{"formula": "normal spinel MgAl2O4", "case": "+1.5% [111] uniaxial strain", "xc": "r2SCAN-L", "remark": "doubtful: the k-mesh, or the interpolation on it, may be too coarse", "strong-absorption onset (α = 10 μm⁻¹) [eV]": 6.258}
{"formula": "Zr2PdSi2", "sg": "Immm, no. 71", "case": "under 6 GPa pressure", "xc": "PBEsol+DMFT", "largest persistent d-electron local moment in the paramagnet [μB]": 0.018, "maximum instantaneous local moment of a d shell [μB]": 0.798, "mass enhancement m*/m": 1.005}
{"formula": "AuIn3As2Se2", "sg": "P-4m2, no. 115", "xc": "r2SCAN", "ΔEf [eV per atom]": -0.38}
{"formula": "WNb2S6", "sg": "P-6m2, no. 187", "xc": "GFN1-xTB (tight binding)", "remark": "doubtful: it relaxed to a cell whose proportions differ from the given one's by over 8%", "minimum optical phonon frequency ω_min at the Γ point (imaginary modes negative) [1/cm]": 11.43}